{"formula": "CeLaLi2F8", "sg": "No. 82", "xc": "r2SCAN+U", "number of electrons in occupied 5d states per La atom": 0.9, "lanthanum 5d band centre (filled states only, valence band top at zero) [eV]": -6.22, "number of electrons in occupied 4f states per La atom": 0.2, "lanthanum 4f band centre (filled states only, valence band top at zero) [eV]": -5.46, "number of electrons in occupied 5d states per Ce atom": 0.9, "cerium 5d band centre (filled states only, valence band top at zero) [eV]": -6.23}
{"formula": "ordered Cs1.5K0.5AgH3", "sg": "No. 164", "xc": "r2SCAN+rVV10", "effective mass of conduction electrons within the a–b plane [m_0]": 2.2, "me*[001] [m_0]": 1.8}
{"formula": "PtRuO4", "sg": "I41md", "case": "99Ru Mössbauer spectrum", "xc": "r²SCAN", "isomer shift at Ru nuclei with respect to a metallic Ru absorber [mm/s]": -0.24, "Ru quadrupole coupling constant [mm/s]": 0.95, "Vzz(Ru) [×10²¹ V/m²]": 12.3, "asymmetry parameter of the electric field gradient at Ru": 0.48}
{"formula": "HfNiRuGa", "sg": "F-43m", "xc": "r²SCAN", "unscreened Drude plasma frequency ħω_p [eV]": 4.19, "lowest plasmon energy [eV]": 15.92, "solar energy absorption of an opaque layer [%]": 50, "visible light transmittance of a 10 nm film [%]": 27, "mean ε2 over 800–2500 nm (interband only, no Drude term)": 25}
{"formula": "Ru3TaSc2", "sg": "No. 65", "xc": "r²SCAN", "number of electrons in occupied 3d states per Sc atom": 1.8, "barycentre of the filled part of the Sc 3d band referenced to the Fermi energy [eV]": -2.04, "number of electrons in occupied 5d states per Ta atom": 3.7, "barycentre of the filled part of the Ta 5d band referenced to the Fermi energy [eV]": -2.93, "number of electrons in occupied 4d states per Ru atom": 7.4, "barycentre of the filled part of the Ru 4d band referenced to the Fermi energy [eV]": -2.24}
{"formula": "C16H20Cu2MgN2O22", "sg": "No. 2", "xc": "r2SCAN+rVV10", "number of electrons in occupied 2p states per C atom": 2.4, "carbon 2p band centre (filled states only, valence band top at zero) [eV]": -5.34, "number of electrons in occupied 2p states per O atom": 4.8, "oxygen 2p band centre (filled states only, valence band top at zero) [eV]": -3.80}
{"formula": "Mn12P7", "sg": "No. 174", "xc": "r²SCAN", "density of states at the Fermi energy [per eV per atom]": 0.45}
{"formula": "YSc2GaC", "sg": "P4/mmm", "xc": "r²SCAN", "imaginary part of the interband dielectric function at 0.5 eV": 23, "imaginary part of the interband dielectric function at 0.75 eV": 17, "imaginary part of the interband dielectric function at 1 eV": 15, "imaginary part of the interband dielectric function at 1.25 eV": 14, "imaginary part of the interband dielectric function at 1.5 eV": 14, "imaginary part of the interband dielectric function at 2 eV": 20}